Q: What does r²SCAN+U give for HgNi3O4 (P-3m1, no. 164)?
A: The formation energy from the elements is -1.0 eV/atom.

Task: estimate the r2SCAN result for BaFe2N2 (Ibam).
Answer: formation energy from the elements -0.4 eV/atom

Task: estimate the r2SCAN result for InW4O4 (R-3m).
Answer: formation energy from the elements -1.3 eV/atom

Q: What does HSE06 give for BaAcGe3 (I-42d, no. 122)?
A: The formation energy from the elements is -0.7 eV/atom.